DFT results

Task: estimate the r2SCAN result for GaNi2La2 in Immm.
Answer: θD from elastic constants 221.8 K

Q: What does r2SCAN+D3(BJ) give for Na2SnTeO6 in R3 (remark: doubtful)?
A: The hole effective mass mh* harmonically averaged over directions is 5.387 mₑ.

Task: estimate the LDA result for CuInLa2Si2 in P-6m2.
Answer: formation energy -0.56 eV per atom

Q: What does vdW-DF3-opt2 give for MoTiN in P4/nmm?
A: The atomic volume is 11.7 Å^3/atom.

Task: estimate the PBEsol result for WYB4 in P6/mmm.
Answer: atomic volume 9.9 Å^3/atom

Q: What does SevenNet-0 (machine-learned potential) give for CoW2Mo in Ama2?
A: The bulk modulus B0 is 328 GPa.

Task: estimate the HSE06+D3(BJ) result for Pt2Se3S in P2/m (remark: doubtful: it includes the strain energy of another functional's geometry).
Answer: formation energy referenced to the R-3m phases of PtS2 and PtSe2 4.774 meV per atom

Q: What does PBEsol give for GaScY in P4/nmm (same cell size and shape as YScSn)?
A: The N(E) within ~0.2 eV of EF is 1.556 states/eV per atom, the orientationally averaged unscreened plasma frequency is 2.206 eV, the in-plane Drude plasma frequency is 2.348 eV, the ħω_p,c is 1.891 eV, the ρ × λ (directional average) is 19.95 10⁻¹⁶ Ω m² and the ρλ figure of merit for basal-plane transport is 17.79 10⁻¹⁶ Ω m².

Task: estimate the PBEsol result for Zn4AuAg5 in C2.
Answer: ρ_calc 10.68 g cm⁻³, mean nearest-neighbour (NN) spacing 2.691 Å, lattice parameter a 4.626 Å, lattice parameter b 14.78 Å, c 4.606 Å and lattice angle β of the conventional cell 99.81 °

Q: What does r2SCAN give for CoFe2Ge in P4/mmm (+1% (100) biaxial strain, out-of-plane dimension fixed)?
A: The softest optical mode frequency at q = 0 (negative if unstable) is 153.0 1/cm.

Q: What does PET-MAD-S 1.6 (machine-learned potential) give for Rb3BAs2 in C2/c?
A: The softest optical mode frequency at q = 0 (negative if unstable) is 44.17 1/cm.

Q: What does PET-OMat-S (machine-learned potential) give for KHClI in Pm (remark: without LO-TO splitting)?
A: The highest phonon wavenumber at q = 0 (without LO–TO splitting) is 1980 1/cm.